DFT results

MACE-MPA-0 (machine-learned potential) run on CoNiSiS4 (Cm) finished: shear modulus (Hill average) = 33.72 GPa, Young's modulus (Hill average) = 87.27 GPa
PET-MAD-S 1.6+D3(BJ) (machine-learned potential) run on WO₂ (P6₃/mmc) finished: shear modulus (Hill average) = 59.63 GPa, Young's modulus (Hill average) = 146.4 GPa, elastic constant C11 = 463.3 GPa, elastic constant C12 = 131.4 GPa, elastic constant C13 = 1.73 GPa, elastic constant C33 = 47.03 GPa
revPBE+D3(BJ) run on AlN (Fm-3m) finished: shear modulus (Hill average) = 256.6 GPa, Young's modulus (Hill average) = 584.6 GPa, elastic constant C11 = 495.0 GPa, elastic constant C12 = 157.6 GPa, elastic constant C44 = 339.9 GPa [experiment: AlN (P63mc): shear modulus = 131 GPa; AlN (hexagonal, P63mc): Young's modulus = 310 GPa]
MACE-MPA-0 (machine-learned potential) run on rutile VO2 (P42/mnm) finished: shear modulus (Hill average) = 85.01 GPa, Young's modulus (Hill average) = 224.6 GPa, elastic constant C11 = 270.0 GPa, elastic constant C12 = 165.6 GPa, elastic constant C13 = 169.5 GPa, elastic constant C33 = 347.2 GPa
PET-OMAD-S (machine-learned potential) run on ordered AlP₀.₅As₀.₅ (P2₁3) finished: shear modulus (Hill average) = 40.77 GPa, Young's modulus (Hill average) = 103.3 GPa, elastic constant C11 = 124.5 GPa, elastic constant C12 = 48.32 GPa, elastic constant C44 = 42.65 GPa, Poisson's ratio (Hill average) = 0.267
LDA run on Ga2TeSe (P-6m2) finished: shear modulus (Hill average) = 18.41 GPa, Young's modulus (Hill average) = 46.38 GPa, elastic constant C11 = 85.99 GPa, elastic constant C12 = 22.72 GPa, elastic constant C13 = 14.22 GPa, elastic constant C33 = 39.11 GPa
SevenNet-l3i5 (machine-learned potential) run on Hf₄CrN₅ (I4/m) finished: shear modulus (Hill average) = 76.16 GPa, Young's modulus (Hill average) = 207.3 GPa, elastic constant C11 = 339.8 GPa, elastic constant C12 = 221.7 GPa, elastic constant C13 = 165.5 GPa, elastic constant C33 = 451.4 GPa
SevenNet-0 (machine-learned potential) run on SnGe₆Pb (P3m1) finished: shear modulus (Hill average) = 9.37 GPa, Young's modulus (Hill average) = 26.07 GPa, elastic constant C11 = 51.84 GPa, elastic constant C12 = 32.10 GPa, elastic constant C13 = 33.91 GPa, elastic constant C33 = 55.86 GPa
PBE run on CdZnGeO₄ (Pmma) finished: shear modulus (Hill average) = 54.78 GPa, Young's modulus (Hill average) = 145.5 GPa, Poisson's ratio (Hill average) = 0.328, longitudinal speed of sound in a polycrystal = 5.907 km/s, transverse speed of sound in a polycrystal = 2.989 km/s
SevenNet-l3i5+D3(BJ) (machine-learned potential) run on CaMg₂Bi₂ (P3̄m1) finished: shear modulus (Hill average) = 14.99 GPa, Young's modulus (Hill average) = 39.93 GPa, elastic constant C11 = 59.70 GPa, elastic constant C12 = 33.35 GPa, elastic constant C13 = 27.76 GPa, elastic constant C33 = 59.45 GPa
MACE-MPA-0 (machine-learned potential) run on YScAlN₃ (P3m1) finished: shear modulus (Hill average) = 107.6 GPa, Young's modulus (Hill average) = 269.5 GPa, elastic constant C11 = 333.6 GPa, elastic constant C12 = 127.0 GPa, elastic constant C13 = 81.45 GPa, elastic constant C33 = 382.5 GPa
PBEsol run on InGaAlSb₃ (P3m1) (remark: doubtful) finished: shear modulus (Hill average) = 15.22 GPa, Young's modulus (Hill average) = 40.87 GPa, elastic constant C11 = 67.16 GPa, elastic constant C12 = 45.74 GPa, elastic constant C13 = 27.32 GPa, elastic constant C33 = 60.55 GPa